Calculated properties

Calculations on a manganese interstitial (Mn_{i}) in zincblende Si0.5Ge0.5 in F-43m (an ordered alloy, charge 0, spin 3/2, about C3v symmetry, nucleus: Si with 4 Ge at 2.40 Å, 4.59 Å from the atom with the most spin, mean of 6 alike) with HSE06 (remark: the ground state is unsure; the isotropic part lacks core polarization) yield a ²⁹Si principal hyperfine coupling constant (smallest in magnitude) of 3.06 MHz, a middle principal silicon-29 HFC value by magnitude of 3.83 MHz and a ²⁹Si A-tensor eigenvalue of greatest magnitude of 3.96 MHz.
With r2SCAN, we obtain for brittle cleavage along a (001) sheet of Sn solutes occupying Si lattice sites in moly disilicide (MoSi2) in I4/mmm (C11b, Sn areal density 2.44 atoms/nm², i.e. 1 per 4 primitive cells of the cleavage plane, no net charge, cleavage between layers separated by 1.33 Å, symmetric Si termination) (remark: not checked against measurements) a change in relaxed work of separation per Sn atom (bulk-to-surface segregation energy, negative if embrittling) of -2.60 eV, a relative change in relaxed cleavage energy compared with the pristine crystal of -20.7 % and a relaxed work of separation W_sep (both surfaces combined) of 3.91 J m-2.